Simulation summary

[PBE0-D3(BJ)] gaseous NCCHO: C-N internuclear distance = 1.15 Å, C-C distance = 1.47 Å, C-H internuclear distance = 1.10 Å, C-O internuclear distance = 1.20 Å
[ωB97M-V//ωB97X-D3(BJ)] gas-phase dissociative ionization e⁻ + SnEtCl2 → SnCl2 + C2H5⁺ + 2 e⁻ (remark: not checked against measurements): 0 K thermochemical threshold energy = 8.86 eV
[a collision-limit estimate on PBE0-D3(BJ)] gas-phase reaction YCl3(NCMe) → YCl3 + MeCN, NCMe: acetonitrile (remark: not checked against measurements): log10 of the upper-bound first-order rate constant (s⁻¹) in the high-pressure limit at 200 °C = 2.5, log10 of the upper-bound first-order rate constant (s⁻¹) in the high-pressure limit at 300 °C = 5.0, log10 of the upper-bound first-order rate constant (s⁻¹) in the high-pressure limit at 400 °C = 6.7
[r2SCAN + Landauer transport] Σ19 (331)[1-10] symmetric tilt grain boundary in CsCl-type NiAl (remark: this method missed its lab check on pure metals' clean boundaries; a lower structure may exist): specific resistance (resistance × area) = 0.890 fΩ m², mean electron reflectivity = 48.3 %, specific Landauer conductance (per unit area) = 0.5423 ×10¹⁵ S/m²
[transition-state theory on rev-vdW-DF2//r2SCAN+rVV10] a-SiO2 (4.1 OH/nm²), (1-ethyl-1,4-cyclohexadiene)(ethylbenzene)ruthenium adsorbed on a full inhibitor layer of acetic acid (bound by AcOH + OH* → C2H3O2* + H2O; 3.4 per nm²), less one molecule per cell,, simulation cell cross-section 1.45 nm² (remark: not checked against measurements; crowded by its periodic images; one patch of a glass that a learned potential made; the slab has a lower form; with estimated vibrations): Arrhenius parameter E_a of molecular desorption at 250 °C = 0.63 eV, log10 of the rate coefficient for molecular desorption in s⁻¹ at 150 °C = 11.5, log10 of the rate coefficient for molecular desorption in s⁻¹ at 250 °C = 13.0
[r2SCAN+rVV10//rev-vdW-DF2] CH3N(CH3)CH2CH(CH2)O adspecies on the Al termination of CuAl2(001) (theta phase) (remark: the same calculation in rev-vdW-DF2 missed its lab check; the surface itself rearranges): formation energy ΔE_f with respect to gaseous CH4, H2O, NH3 and H2 = 2.78 eV
[DFT-r2SCAN] non-crystalline In2O3, O atom (bonded to 4 In; 2.35 Å from the defect) at an O vacancy (charge +2; the missing O was bonded to 3 In; nearest metals In at 2.2 Å, In at 2.6 Å, In at 2.7 Å, In at 3.4 Å and In at 3.7 Å) (remark: not checked against measurements; a learned potential made the glass; includes a lasting rearrangement of the glass; without the cell's charged background, about 0.2 eV higher per unit of positive charge; with the core hole its sign may differ): O 1s XPS binding energy shift (initial-state approximation) referenced to the mean of all O sites in the defect-free film = 0.83 eV, change in the atom's initial-state O 1s binding energy on introducing the defect = 0.61 eV
[r2SCAN with semicore states] a-InGaZnO (In:Ga:Zn = 3:1:2), O atom (bonded to 3 In at 2.04 to 2.16 Å), defect-free, melt-quenched sample 4 (remark: such values missed their lab check; a learned potential made the glass): ¹⁷O quadrupole coupling constant (C_Q) = 5.02 MHz
[B2GP-PLYP-D3(BJ)//ωB97X-D3(BJ)] gas-phase dissociation ScCl3(SMe2) → ScCl3 + Me2S (remark: not checked against measurements): bond dissociation energy D_0 = 1.47 eV
[optB88-vdW//rev-vdW-DF2] Al3Mo (C2/m, #12) (remark: not checked against measurements): harmonic-level free energy change on formation from the elements at 200 °C = -0.287 eV atom⁻¹, harmonic-level free energy change on formation from the elements at 300 °C = -0.281 eV atom⁻¹, harmonic-level free energy change on formation from the elements at 400 °C = -0.275 eV atom⁻¹
[r2SCAN+rVV10] (0001)-oriented α-Al2O3 with a hydroxylated surface, 15.3 bridge-bonded OH per nm², reaction O-H* + SiHCl3 → O-SiHCl2* + HCl (first ligand exchange), periodic surface cell, 1.37 nm²: zero-point correction to E_a from the adsorbed state = -0.01 eV, ZPE(TS) − ZPE(separated reactants) = 0.00 eV, ZPE correction to the adsorption energy of the unreacted adsorbed state = 0.01 eV, ZPE contribution to the overall reaction energy, with reactants and products both at infinite separation = -0.12 eV
[ωB97X-D3(BJ)] gaseous Ru(NMe2)2⁻, quartet, anion of: bis(dimethylamido)ruthenium (remark: a ground state's spin is unsure): Hirshfeld charge of the ruthenium atom = 0.01 e, Hirshfeld charge per dimethylamido ligand = -0.51 e, Hirshfeld spin population on the Ru atom = 2.63, integrated Hirshfeld spin density on each dimethylamido ligand = 0.19